Simulation summary

compound, symmetry, case, method, result
tetragonal SnInCo2Ir2Hf2, P-4m2, -, PET-OMat-S (machine-learned potential), formation energy from the elements -0.46 eV per atom
rhombohedral Tl2O6BrCl, R3m, -, BLYP, stiffness matrix element C33 9.92 GPa; stiffness matrix element C44 5.98 GPa; Voigt-Reuss-Hill Poisson ratio ν_VRH 0.298; longitudinal wave velocity of the polycrystalline aggregate 2.042 km/s; shear sound speed (polycrystalline) 1.096 km/s; elastic Debye temperature θD 132.8 K
orthorhombic Al2Ga3InN6, C222, -3% biaxial strain in the (001) plane, GGA-PBEsol, calculated band gap 1.81 eV
cubic GaAlNb6, Pm-3, -, r2SCAN+SOC, formation energy from the elements -0.24 eV per atom
trigonal Ni2Sn3, P-3m1, -, GGA-PBEsol, average volume per atom 18.5 A^3/atom
orthorhombic Cs4Ge2Cl4IBr3, Amm2, -, HSE, calculated lowest direct bandgap 2.350 eV; directional harmonic mean hole mass ⟨1/mh*⟩⁻¹ 0.299 m_0; median ħω of optical transitions 7.037 eV
orthorhombic Cs4Li2PBi, Amm2, -, r²SCAN, median ħω of optical transitions 3.146 eV
orthorhombic V2MgO5, Cmcm, at 3 GPa, r²SCAN, longest Mg bond length in the first coordination shell 2.242 Å; (V − V0)/V0 -2.562 %